Computed values

At the HSE06 level, a nearest-neighbor Li(Ga)–Sn(Ga) pair in wurtzite gallium nitride (space group P63mc) (charge 0, spin 1/2, about C1 symmetry, nucleus: Ga with 4 N at 1.92 to 1.95 Å, 1.94 Å from the atom with the most spin) (remark: the isotropic part lacks core polarization) shows a Fermi contact term for ⁶⁹Ga of -102 MHz and a Ga-69 dipolar hyperfine constant A_dip (A∥ = A_iso + 2A_dip) of -0.76 MHz.
At the DD-PBE0 on HSE06 geometries level, a nearest-neighbor Zn(Ga)–H(i) pair in β-gallium oxide (space group C2/m) (charge +1, spin 1/2, on the Ga site with 4 O at a mean 1.84 Å, about C1 symmetry, nucleus: Ga with 6 O at 1.92 to 2.06 Å, 2.04 Å from the atom with the most spin) (remark: the isotropic part lacks core polarization) shows a Fermi contact term for ⁶⁹Ga of -46.1 MHz and a Ga-69 dipolar hyperfine constant A_dip (A∥ = A_iso + 2A_dip) of -0.18 MHz.
At the PBEsol on HSE06 geometries level, a nearest-neighbor O(As)–Si(Ga) pair in zinc-blende gallium arsenide (charge +1, spin 1/2, about C1 symmetry, nucleus: Ga with 3 As at 2.40 to 2.42 Å, 4.14 Å from the atom with the most spin) (remark: this charge is never the stable one; the isotropic part lacks core polarization) shows a Fermi contact term for ⁶⁹Ga of 55.8 MHz and a Ga-69 dipolar hyperfine constant A_dip (A∥ = A_iso + 2A_dip) of 20.2 MHz.